Computed values

crystal, space group, functional, result
CoPd₄Zn, "P4/mmm, No. 123", PBEsol, D_calc 11.15 g/cm³; mean nearest-neighbor separation 2.587 angstrom; unit-cell parameter a 2.756 angstrom; c 10.79 angstrom; average of the 12 shortest interatomic distances from the Pd site 2.709 angstrom
W₃AgO₈, "C2/m, No. 12", PBEsol, D_calc 4.185 g/cm³; mean nearest-neighbor separation 1.836 angstrom; unit-cell parameter a 9.926 angstrom; lattice parameter b 5.738 angstrom; c 11.87 angstrom; conventional unit cell angle β 112.4 degrees
Pb₂SnHgTe₄, "P2/m, No. 10", r2SCAN, D_calc 7.939 g/cm³; mean nearest-neighbor separation 3.155 angstrom; unit-cell parameter a 7.813 angstrom; lattice parameter b 4.509 angstrom; c 7.860 angstrom; conventional unit cell angle β 110.0 degrees
B₈AsP₃Sb₄, "C2, No. 5", r2SCAN, D_calc 5.190 g/cm³; mean nearest-neighbor separation 2.052 angstrom; unit-cell parameter a 6.976 angstrom; lattice parameter b 9.744 angstrom; c 6.980 angstrom; conventional unit cell angle β 90.00 degrees